First-principles data

Calculations on ordered SrTe$_{0.75}$Se$_{0.25}$ (Pm$\bar{3}$m) with DFT (PBEsol) yield a G$_{Hill}$ of 23.14 GPa, a polycrystalline Young's modulus (Hill) of 57.54 GPa, a single-crystal elastic constant C11 of 89.95 GPa, a single-crystal elastic constant C12 of 11.12 GPa and a single-crystal elastic constant C44 of 15.95 GPa.

Calculations on tin oxide (SnO$_2$) (P3$_2$21) with AM05 yield a G$_{Hill}$ of 5.27 GPa, a polycrystalline Young's modulus (Hill) of 13.95 GPa, a single-crystal elastic constant C11 of 15.55 GPa, a single-crystal elastic constant C12 of 10.08 GPa and a single-crystal elastic constant C13 of 7.95 GPa. Experimentally, SnO2 (P42/mnm) has a shear modulus of 98 GPa (polycrystal, 293 K) and a Young's modulus of 233 GPa.

With MACE-MPA-0 (machine-learned potential), we obtain for the Ru-Ni-Cu compound RuNiCu$_2$ (R3m) a G$_{Hill}$ of 72.65 GPa, a polycrystalline Young's modulus (Hill) of 191.6 GPa, a single-crystal elastic constant C11 of 297.0 GPa, a single-crystal elastic constant C12 of 134.2 GPa, a single-crystal elastic constant C13 of 107.0 GPa and a single-crystal elastic constant C33 of 297.8 GPa.

Calculations on ordered Si$_{0.5}$Sn$_{0.5}$ (P6$_3$mc) with DFT (PBE) yield a G$_{Hill}$ of 37.02 GPa, a polycrystalline Young's modulus (Hill) of 90.91 GPa, a single-crystal elastic constant C11 of 110.6 GPa, a single-crystal elastic constant C12 of 32.82 GPa, a single-crystal elastic constant C13 of 21.99 GPa and a single-crystal elastic constant C33 of 126.0 GPa.

With MACE-MPA-0 (machine-learned potential), we obtain for hafnium niobium carbide (Hf$_3$Nb$_3$C$_5$) (Cm) a G$_{Hill}$ of 143.5 GPa and a polycrystalline Young's modulus (Hill) of 358.8 GPa.

With MACE-MPA-0 (machine-learned potential), we obtain for Mg4ZnSe5 (C2/m) a G$_{Hill}$ of 39.50 GPa, a polycrystalline Young's modulus (Hill) of 98.09 GPa, a ν (Hill average) of 0.241, a polycrystalline longitudinal sound velocity of 5.071 km/s, a transverse sound velocity v$_t$ of the polycrystalline aggregate of 2.960 km/s and a θ$_D$ from the mean sound velocity of 356.9 K.

With DFT (PBEsol), we obtain for ordered Sc$_{0.75}$In$_{0.25}$N (Pmmm) a G$_{Hill}$ of 137.2 GPa, a polycrystalline Young's modulus (Hill) of 336.2 GPa, a ν (Hill average) of 0.225, a polycrystalline longitudinal sound velocity of 8.378 km/s and a transverse sound velocity v$_t$ of the polycrystalline aggregate of 4.989 km/s.

With DFT (LDA), we obtain for the Zr-Ni compound ZrNi$_3$ (Pm$\bar{3}$m) a G$_{Hill}$ of 77.54 GPa, a polycrystalline Young's modulus (Hill) of 207.7 GPa, a single-crystal elastic constant C11 of 304.8 GPa, a single-crystal elastic constant C12 of 170.5 GPa, a single-crystal elastic constant C44 of 85.39 GPa and a ν (Hill average) of 0.339.